Calculated properties

formula & symmetry & system & theory & result \\
\hline
tetragonal BaCrSb2 & I4/mmm, No. 139 & 4 GPa & LAK & computed energy band gap 0.00 eV \\
orthorhombic Si3Ge2Sn & Imm2, No. 44 & biaxial ε∥ = +1.2%, (001) plane & DFT (PBEsol) & total energy per atom referenced to zero strain 2.543 meV atom⁻¹; avg. in-plane stress (+ = tension) 1.499 GPa \\